{"compound": "ScPd8Sb2 (scandium palladium antimonide)", "space_group": "Immm", "method": "DFT-r2SCAN", "imaginary part of the interband dielectric function at 3 eV": 12, "imaginary part of the interband dielectric function at 5 eV": 7.2}